Computed values

r²SCAN run on Fe13Ge3 (Pm-3m), Bi atom occupying a Fe lattice site (BiFe) (site 2 of 4), on 1 of 26 sublattice sites finished: substitutional energy = 2.76 eV